Simulation summary

Task: estimate the r2SCAN result for trigonal Rh3 Y2 Zr1 (P-3m1, #164).
Answer: plasma frequency 4.60 eV, rms electron group velocity at EF 5.31 ×10⁵ m/s, λ × ρ0 13.4 ×10⁻¹⁶ Ω m², smallest intraband plasma frequency 4.44 eV, maximum plasma frequency 4.68 eV and ρλ product along the best axis 13.0 ×10⁻¹⁶ Ω m²

Q: What does HSE06 give for orthorhombic Mn1 Na5 S4 (Pmmn, #59)?
A: The theoretical smallest valence-to-conduction band separation at the same k-point is 1.11 eV.

Task: estimate the r2SCAN result for rhombohedral Cr2 H6 K1 O14 Sc3 (R-3m, #166).
Answer: number of 2p electrons per oxygen atom in filled states 4.8, barycentre of the filled part of the O 2p band referenced to the valence band edge Ev -2.04 eV, number of 1s electrons per hydrogen atom in filled states 0.3 and barycentre of the filled part of the H 1s band referenced to the valence band edge Ev -4.88 eV

Task: estimate the r2SCAN result for tetragonal F8 Hg2 Pb1 (I-42m, #121).
Answer: ab-plane hole mass 3.5 m_e and mh* (∥ c) 1.6 m_e

Task: estimate the r2SCAN result for cubic Co1 Cu3 S4 (P-43m, #215).
Answer: magnetic moment per atom 0.0 μB/atom

Q: What does r2SCAN+rVV10 give for cubic Au1 Cr2 Te4 (Fd-3m, #227)?
A: The total DOS at the Fermi energy calculated with SOC is 0.29 per eV per atom.

Task: estimate the r2SCAN shifted to the HSE06 gap result for orthorhombic B1 Ba2 H1 N2 (Pnma, #62).
Answer: zero-frequency electronic refractive index 1.99, optical permittivity ε_opt 3.98, refractive index at 589 nm 2.07, optical anisotropy Δn in the long-wavelength limit 0.135, birefringence at a wavelength of 589 nm 0.162 and constringence 17

Task: estimate the r2SCAN+U result for cubic Hf1 Mn1 O6 Sr2 (Fm-3m, #225).
Answer: DOS effective mass md* of the conduction band 2.8 m_e, effective density of states in the conduction band at 300 K 1.2e+20 cm^-3, energy separation to the next conduction band of the same spin 0.00 eV, effective mass of holes 1.9 m_e, m*_DOS,h 4.0 m_e and effective DOS Nv (T = 300 K) 2e+20 cm^-3